First-principles data

According to isotropic Eliashberg theory in r2SCAN, Ti2V7Ag3Cd4 (space group P4/mmm) (spin-orbit: if heavy) has a r2SCAN superconducting transition temperature from isotropic Eliashberg theory including any spin-orbit correction of 23.1 K.
At the PBEsol level, Sc17Ti18N36 (space group I-4m2) (wavelength: 633, thickness: 10) shows a lowest plasma energy E_p over electric-field directions of 2.95 eV, a ratio of the second-largest to the largest principal plasma energy of 1, a width of the transparency window above the lowest plasmon of 0.00 eV, a 633 nm reflectivity of 23 %, a −ε′/ε″ (633 nm) of 0.00 and a CIELAB L* of 54.
At the Boltzmann equation in r2SCAN+rVV10 level, tetragonal CdAg₂SiTe₄ (space group I4̄2m, No. 121) (temperature: 300) shows an average κ_L at 300 K (BTE, r2SCAN) of 0.79 W m⁻¹ K⁻¹, a lattice thermal conductivity along the least conductive direction at 300 K (BTE, r2SCAN) of 0.64 W m⁻¹ K⁻¹, a ratio of largest to smallest principal lattice thermal conductivity at 300 K from the phonon Boltzmann equation at the r²SCAN level of 1.34, a mean relative phonon linewidth at 300 K (BTE, r2SCAN) of 5.32 % and a wave-like tunneling fraction of the lattice thermal conductivity at 300 K from the Boltzmann transport equation with r2SCAN of 12.86 %.
According to r²SCAN, triclinic AlGa₃Cd₄Ag₄Te₆Se₆ (space group P1, No. 1) has a ΔE_f of -0.52 eV per atom.
At the Boltzmann equation in PET-MAD, on a structure that the potential relaxed and DFT didn't level, cubic Sr₈O₇S (space group Fm3̄m, No. 225) (temperature: 300) shows a MLIP-BTE ratio of four-phonon to total scattering for heat-conducting modes at T = 300 K of 13.1 %, a phonon mean free path at 50% cumulative lattice thermal conductivity at 300 K (BTE, machine-learning potential) of 21.3 nm, a phonon thermal conductivity along a at 300 K from the BTE with MLIP force constants of 2.84 W m⁻¹ K⁻¹, a κ_lat along the b axis at 300 K from the phonon Boltzmann equation with a machine-learned potential of 2.84 W m⁻¹ K⁻¹ and a MLIP-based BTE lattice thermal conductivity along c at 300 K of 2.84 W m⁻¹ K⁻¹.
According to r2SCAN+rVV10, rhombohedral Ca₂SrLi₂Ge₂Te₄Se₂ (space group R3̄m, No. 166) has a bulk elastic modulus of 44 GPa.
At the r²SCAN level, TiSiS (space group P4/nmm) shows a net magnetic moment μ of 0.00 μ_B/atom.
At the r²SCAN level, cubic Ca-Tl-In compound Ca₂TlIn (space group Fm3̄m, No. 225) shows a net magnetic moment μ of 0.00 μ_B/atom.
At the HSE06 level, IrPS (space group P213) shows a calculated band gap of 2.68 eV.
At the Boltzmann transport with scattering in proportion to the density of states (r2SCAN's bands fitted to HSE06's, with spin-orbit coupling) level, Sc2O2Se (space group I4/mmm) (temperature: 600, bands: hse06, doping: 21) shows an n-type Seebeck coefficient S (n = 10²¹ cm⁻³, T = 600 K, τ⁻¹ ∝ DOS) of -107 uV/K and a Seebeck coefficient α with DOS-proportional scattering at a p-type doping level of 10²¹ cm⁻³ and 600 K of 98 uV/K.
According to r²SCAN, orthorhombic Ge₇Se₈ (space group Amm2, No. 38) has a calculated Kane energy at the minimum direct band gap of 1.14 eV.
At the Boltzmann equation in the hybrid HSE06 level, cubic ordered ZnSe₀.₂₅S₀.₇₅ (space group P4̄3m, No. 215) (temperature: 300) shows a mean phonon thermal conductivity at 300 K from Boltzmann transport with the HSE06 hybrid functional of 20.14 W m⁻¹ K⁻¹, a κ_L along the lowest-κ_L direction (HSE06, 300 K) of 20.0 W m⁻¹ K⁻¹, a lattice thermal conductivity anisotropy ratio κ_max/κ_min at 300 K (BTE, HSE06) of 1.00, a mean frequency-normalised phonon linewidth at 300 K from HSE06 Boltzmann transport of 1.61 % and a relative weight of the Wigner coherence term in κ_lat at 300 K (BTE with the HSE06 hybrid functional) of 1.08 %.